First-principles data

In2Ga3P4As (space group Cm), neutral gallium vacancy (VGa) (site 2 of 3), 30-atom cell, μi = μi(pure element) by DFT (LDA) (remark: doubtful: it includes the strain energy of another functional's geometry) -> defect formation energy 4.3 eV
ScHf2B6 (space group P-31m), neutral scandium antisite on the hafnium site (ScHf), 27-atom cell, μi = μi(pure element) by DFT-HSE06 (remark: doubtful: it includes the strain energy of another functional's geometry) -> defect formation energy 0.8 eV
LaZrPd6 (space group P4/mmm), neutral Zr vacancy, 32-atom cell, from the pure elements by DFT-r2SCAN -> defect formation energy 4.5 eV
K2TeBr4I2 (space group C2/m), neutral iodine vacancy (VI), 36-atom cell, μi = μi(pure element) by SOGGA (remark: doubtful: it includes the strain energy of another functional's geometry) -> defect formation energy 1.4 eV
CaAuZn3 (space group C2/c), neutral calcium vacancy (VCa), 30-atom cell, μi = μi(pure element) by r2SCAN+SOC (remark: doubtful: it includes the strain energy of another functional's geometry) -> defect formation energy 2.9 eV
Sc4CoPd2Zn (space group R-3m), neutral cobalt vacancy (VCo), 32-atom cell, μi = μi(pure element) by DFT-HSE06 (remark: doubtful: it includes the strain energy of another functional's geometry) -> defect formation energy 0.5 eV
RbMg4Sb3 (space group R-3m), neutral Sb vacancy (4-fold site), 32-atom cell, from the pure elements by r2SCAN+D3(BJ)-ATM -> defect formation energy 3.2 eV
Ga6AlAsSb6 (space group Imm2), neutral aluminum self-interstitial (Al_i), 28-atom cell, μi = μi(pure element) by MS-PBEl (remark: doubtful: it includes the strain energy of another functional's geometry) -> defect formation energy 2.2 eV